Calculated properties

Crystal	Space group	System	Method	Remark	Result
tetragonal Fr₂CuCl₅	P4/mmm	-	MS0	doubtful: the k-mesh, or the interpolation on it, may be too coarse	highest spin moment of any atom 0.609 Bohr magnetons
tetragonal BeAg₂HfS₄	I4̄2m	-	r2SCAN0	-	calculated lowest direct bandgap 3.985 eV
hexagonal Nb₄MgC₂As	P6̄m2	on the lattice of Nb4ZnC2As	DFT (r2SCAN)	-	mean nearest-neighbour (NN) spacing 2.328 angstrom; average distance from the Mg site to its 6 nearest neighbors 2.947 angstrom
monoclinic TiAsTe₄	P2/m	-	DFT (LDA)	-	average DOS within approximately ±0.2 eV of the Fermi level 0.512 states/eV per atom